Crystal & Symmetry & Case & Method & Remark & Result \\
\hline
WVO4(0 1 0) surface & Cmmm & thickness t = 10.3 Å & DFT (PBE) & - & mean distance to the closest neighbouring atom 1.945 Å; height difference between the highest and lowest nuclei in the film 9.661 Å; shortest interatomic distance 1.871 Å \\
Mo2SSe3 & P3m1 & - & PBE+D3(BJ) & - & lattice parameter a 3.244 Å; length of lattice vector c 12.57 Å \\
Ta2NbCN2(0 1 0) surface & Amm2 & thickness t = 13.7 Å & DFT-LDA & - & mean distance to the closest neighbouring atom 2.053 Å; height difference between the highest and lowest nuclei in the film 12.68 Å; shortest interatomic distance 1.971 Å \\
zinc-blende FeN(1 1 0) surface & F-43m & thickness t = 10.5 Å & r2SCAN meta-GGA & - & electronic density of states near the Fermi level (within about 0.2 eV) 0.624 states/eV per atom \\
RuNiAl3 & I4mm & neutral vacant Ru site, 25-atom supercell, elemental reference states & r2SCAN meta-GGA & - & formation energy E_f 2.35 eV \\
Ni4AgZn5 & P4/mmm & - & r2SCAN meta-GGA & - & electronic density of states near the Fermi level (within about 0.4 eV) 0.352 states/eV per atom \\
zinc-blende AlAs & F-43m & C substituting for As, 1 in 16 & r2SCAN meta-GGA & - & lattice parameter a 5.600 Å; ⟨dNN⟩ (dopant site, 4-fold coordination) 1.999 Å; atomic volume change ΔΩ/Ω0 -4.002 % \\
ZnPS3 & C2/m & - & rev-vdW-DF2 & - & reciprocal of the direction-averaged inverse hole effective mass 0.653 mₑ \\
MgZnO2 & R3m & - & r2SCAN meta-GGA & - & volume per atom 11.8 Å³ per atom \\
BaSrAl4Ga4 & C2/m & - & MACE-MPA-0 (machine-learned potential) & - & polycrystalline transverse sound velocity 2.528 km/s; elastic-constant Debye temperature TD 297.9 K \\
NbVO5 & Cc & neutral Cu interstitial defect, supercell of 28 atoms & DFT (PBEsol) & - & largest displacement of a host atom 0.214 Å \\
Al13Os4 & P-1 & neutral Os-on-Al antisite defect (site 5 of 7), supercell of 34 atoms & DFT (PBE) & - & electronic density of states near the Fermi level (within about 0.4 eV) 0.261 states/eV per atom \\
GeSi3(1 0 0) surface & Fmm2 & 11.7 Å thick hydrogen-passivated film & DFT (PBEsol) & - & CBM depth below vacuum 3.77 eV \\
Sn2Ge3SeTe4(0 1 0) surface & Cm & thickness t = 6.3 Å & HSE06 hybrid DFT & doubtful: the k-mesh, or the interpolation on it, may be too coarse & IP 4.82 eV \\
TaNb2N5 & Cmc21 & - & DFT (PBE) & doubtful: it includes the strain energy of another functional's geometry & excess enthalpy over a mechanical mixture of Cmcm Ta3N5 and Cmcm Nb3N5 1.548 meV atom⁻¹ \\
Mg2Ti3O8(1 0 0) surface & C2/m & thickness t = 4.9 Å & DFT (PBE) & - & IP 5.38 eV \\